DFT results

AuAg<sub>2</sub>Sb (P-3m1) by PET-MAD-S 1.6 (machine-learned potential) => bulk modulus 85 GPa